DFT results

Calculations on the point defect Cuᵢ in B20 ruthenium monosilicide (μi = μi(pure element) for every species) with hybrid DFT (HSE06) (remark: an unsure finite-size correction; a lower state may be missing; not checked against measurements) yield a formation energy with Fermi level in mid gap of 3.76 eV, a most stable charge with Fermi level in mid gap of 1 e, a formation energy with Fermi level at valence band top (charge +1) of 3.38 eV and a formation energy with Fermi level at valence band top (charge 0) of 3.83 eV. With hybrid DFT (HSE06), we obtain for vanadium incorporated on the indium sublattice in w-indium nitride (μi = μi(pure element) for every species) (remark: an unsure finite-size correction; a hybrid suits this metal reservoir poorly; not checked against measurements) a formation energy with Fermi level in mid gap of -3.88 eV, a most stable charge with Fermi level in mid gap of 2 e and a formation energy with Fermi level at valence band top (charge +2) of -4.56 eV. With rev-vdW-DF2 with HSE06 band edges, we obtain for interstitial Cr in wurtzite AlN (P63mc) (with the pure elements as reservoirs) (remark: a lower state may be missing; not checked against measurements) a formation energy with Fermi level in mid gap of 6.49 eV and a most stable charge with Fermi level in mid gap of 1 e. Calculations on the point defect Mo_Ti in tetragonal perovskite lead titanate (μi = μi(pure element) for every species) with rev-vdW-DF2 with HSE06 band edges (remark: not checked against measurements) yield a formation energy with Fermi level in mid gap of 3.57 eV and a most stable charge with Fermi level in mid gap of 2 e. Calculations on the point defect Hᵢ in rhombohedral barium titanate (R3m) (μi = μi(pure element) for every species) with r2SCAN with HSE06 band edges (remark: a lower state may be missing; not checked against measurements) yield a formation energy with Fermi level in mid gap of -0.25 eV and a most stable charge with Fermi level in mid gap of 1 e. With rev-vdW-DF2 with HSE06 band edges, we obtain for Bi on Si's site in 4H-SiC (P63mc) (on the 2b site with 4 C neighbours at a mean 1.89 Å, with the pure elements as reservoirs) (remark: a lower state may be missing; not converged with the cell's size; not checked against measurements) a formation energy with Fermi level in mid gap of 5.55 eV and a most stable charge with Fermi level in mid gap of 1 e. Calculations on P on Ta's site in B-Ta2O5 (C2/c) (with the pure elements as reservoirs) with r2SCAN with HSE06 band edges (remark: not checked against measurements) yield a formation energy with Fermi level in mid gap of 4.10 eV and a most stable charge with Fermi level in mid gap of 0.00 e. With rev-vdW-DF2 with HSE06 band edges, we obtain for the point defect Zn_Li in LiNbO3-type lithium tantalate (μi = μi(pure element) for every species) (remark: not checked against measurements) a formation energy with Fermi level in mid gap of 1.36 eV and a most stable charge with Fermi level in mid gap of 1 e. With hybrid DFT (HSE06), we obtain for the point defect Mgᵢ in cubic boron arsenide (F-43m) (μi = μi(pure element) for every species) (remark: a lower state may be missing; not checked against measurements) a formation energy with Fermi level in mid gap of 4.60 eV, a most stable charge with Fermi level in mid gap of 2 e, a formation energy with Fermi level at valence band top (charge +2) of 2.77 eV, a formation energy with Fermi level at valence band top (charge +1) of 4.26 eV and a formation energy with Fermi level at valence band top (charge 0) of 6.08 eV. Calculations on interstitial Ni in MgO (Fm-3m) (with the pure elements as reservoirs) with r2SCAN with HSE06 band edges (remark: a lower state may be missing; not checked against measurements) yield a formation energy with Fermi level in mid gap of 7.31 eV and a most stable charge with Fermi level in mid gap of 1 e. With rev-vdW-DF2 with HSE06 band edges, we obtain for the point defect Ge_Y in β-yttrium fluoride (μi = μi(pure element) for every species) (remark: not checked against measurements) a formation energy with Fermi level in mid gap of 8.34 eV and a most stable charge with Fermi level in mid gap of -1 e. Calculations on the point defect Be_Al in ordered Sc₀.₁₂₅Al₀.₈₇₅N (Cm) (ordered-alloy cell, site 2a, N coordination number 4, mean distance to these N atoms 1.91 Å, with elemental reference states as the atomic chemical potentials) with hybrid DFT (HSE06) (remark: not checked against measurements) yield a formation energy with Fermi level in mid gap of 1.99 eV, a most stable charge with Fermi level in mid gap of -1 e, a formation energy with Fermi level at valence band top (charge +1) of 2.76 eV, a formation energy with Fermi level at valence band top (charge 0) of 3.31 eV and a formation energy with Fermi level at valence band top (charge -1) of 4.68 eV. Calculations on the point defect Si_Hf in ordered Hf₀.₅Zr₀.₅O₂ (P2₁) (chemically ordered alloy, elemental reservoirs (Δμi = 0 for all species)) with hybrid DFT (HSE06) (remark: a hybrid suits this metal reservoir poorly; not checked against measurements) yield a formation energy with Fermi level in mid gap of 4.67 eV, a most stable charge with Fermi level in mid gap of 0.00 e, a formation energy with Fermi level at valence band top (charge 0) of 4.67 eV, a formation energy with Fermi level at valence band top (charge -1) of 9.59 eV and a formation energy with Fermi level at valence band top (charge -2) of 14.56 eV. With r2SCAN with HSE06 band edges, we obtain for interstitial O in β-Si3N4 (P63/m) (with the pure elements as reservoirs) (remark: a lower state may be missing; not checked against measurements) a formation energy with Fermi level in mid gap of 1.03 eV and a most stable charge with Fermi level in mid gap of -2 e. Calculations on the point defect Tiᵢ in monoclinic hafnium oxide (μi = μi(pure element) for every species) with hybrid DFT (HSE06) (remark: a lower state may be missing; a hybrid suits this metal reservoir poorly; not checked against measurements) yield a formation energy with Fermi level in mid gap of 0.12 eV, a most stable charge with Fermi level in mid gap of 3 e, a formation energy with Fermi level at valence band top (charge +4) of -10.59 eV, a formation energy with Fermi level at valence band top (charge +3) of -8.41 eV, a formation energy with Fermi level at valence band top (charge +2) of -5.16 eV and a formation energy with Fermi level at valence band top (charge +1) of -1.04 eV. With rev-vdW-DF2 with HSE06 band edges, we obtain for the point defect Mgᵢ in corundum-type gallium oxide (μi = μi(pure element) for every species) (remark: a lower state may be missing; not checked against measurements) a formation energy with Fermi level in mid gap of -2.05 eV and a most stable charge with Fermi level in mid gap of 2 e.